Simulation summary

We ran r²SCAN on a defect pair of S replacing O and Al replacing Hf in monoclinic hafnium oxide (P21/c) (charge state -1, at the O site coordinated by 4 Hf at 2.14–2.25 Å) and found that its Bader effective charge of an individual Hf atom at a distance of 3.1 Å from the defect center is 2.58 e, its Bader effective charge of an individual Hf atom at a distance of 3.2 Å from the defect center is 2.58 e, its Bader effective charge of an individual O atom at a distance of 3.3 Å from the defect center is -1.29 e, its Bader effective charge of an individual Hf atom at a distance of 3.4 Å from the defect center is 2.58 e, its Bader effective charge of an individual Hf atom at a distance of 3.7 Å from the defect center is 2.63 e and its Bader effective charge of an individual O atom at a distance of 3.7 Å from the defect center is -1.31 e.